{"compound": "indium phosphide (InP)", "system": "Ga-on-P substitution, charge +3, spin 1/2, about Cs symmetry, nucleus: P with 4 In at 2.54 to 2.56 Å, 7.23 Å from the atom with the most spin, mean of 2 alike", "method": "HSE", "remark": "this charge is never the stable one; the isotropic part lacks core polarization", "isotropic component of the phosphorus-31 hyperfine tensor [MHz]": 19.2, "axial hyperfine parameter b of phosphorus-31 (with A∥ = a + 2b) [MHz]": 5.94}